DFT results

Compound & System & Theory & Remark & ν̃_harm of the band's lowest-wavenumber component [cm-1] & Harmonic vibrational frequency of the band's highest mode [cm-1] & Harmonic vibrational frequency for an electric field normal to the surface [cm-1] & Infrared absorption wavenumber (harmonic approx., in-plane field) [cm-1] \\
\hline
clean Si(100)-p(2×2) with buckled dimers & band of the antisymmetric C-H stretch of CH3 bonded to Si (6 modes per cell) at the reacting site after the step SiMe3(NMe2) → SiMe3* + NMe2*, supercell cross-section 1.2 nm² & r2SCAN+rVV10 & the product may have lower forms & 3068 & 3110 & 3081 & 3090 \\